Q: What does DFT (PBE) give for P substituting for Si (site 2 of 3) in Ge7Si3 (R3m) (1 in 12)?
A: The lattice constant a is 4.022 Å, the lattice constant c is 49.01 Å, the mean distance from the doped site to its 4 nearest neighbours is 2.468 Å and the change in volume per atom is 0.370 %.

Task: estimate the DFT (PBEsol) result for Va_Sr^× in hexagonal Sr6GaN5 (#193) (24-atom host supercell).
Answer: largest spin moment on one atom 0.309 μB

Q: What does DFT (PBEsol) give for I_S in cubic PtSnS (#198) (I doping level: 25%)?
A: The lattice constant a is 6.257 Å, the mean distance from the doped site to its 4 nearest neighbours is 2.720 Å and the change in volume per atom is 7.190 %.

Task: estimate the DFT (PBE) result for the (111) surface of Pd (Fm-3m) (6.7 Å film).
Answer: surface energy 1.40 J/m2
When Pd (fcc, Fm-3m) is measured, the mean surface energy is 2.1 J/m².